Calculated properties

Q: What does r2SCAN give for Ti<sub>4</sub>W<sub>5</sub> (P-3m1) (under biaxial strain of -1% in the (10-10) plane)?
A: The volume per atom is 15.8 Å³ per atom.

Q: What does PET-OMat-S (machine-learned potential) give for Cr<sub>3</sub>Pd<sub>4</sub> (I4/mmm)?
A: The formation energy per atom is 0.06 eV/atom.

Task: estimate the RPA@r²SCAN result for CaSnS<sub>2</sub> (R-3m).
Answer: total-energy difference E − E(ordered P4/mmm) 50.77 meV per atom

Q: What does PBEsol give for Cs<sub>6</sub>RbKHg<sub>4</sub>P<sub>4</sub> (Cm)?
A: The formation energy per atom is -0.23 eV/atom.

Task: estimate the r²SCAN+D3(BJ) result for HfSSe (C2/m) (P = 6 GPa).
Answer: unit-cell edge length a 23.33 Å, unit-cell parameter b 3.598 Å, c lattice constant 6.216 Å, crystallographic density D<sub>x</sub> 7.617 g/cc, mean NN distance 2.542 Å and minimum first-shell distance around Se 2.616 Å

Task: estimate the TPSS result for CsBaHgBi (F-43m).
Answer: directional harmonic mean hole mass ⟨1/m<sub>h</sub>*⟩⁻¹ 0.369 m_e

Task: estimate the LDA result for a two-dimensional (2D) nanosheet of PbFI.
Answer: m<sub>e</sub>* 0.28 m_e

Task: estimate the LC-ωPBE result for phosphorus trifluoride (PF<sub>3</sub>) (Ama2) ((100) biaxial strain, ε<sub>∥</sub> = +1.5%, ε<sub>⊥</sub> = 0).
Answer: computed band gap 13.14 eV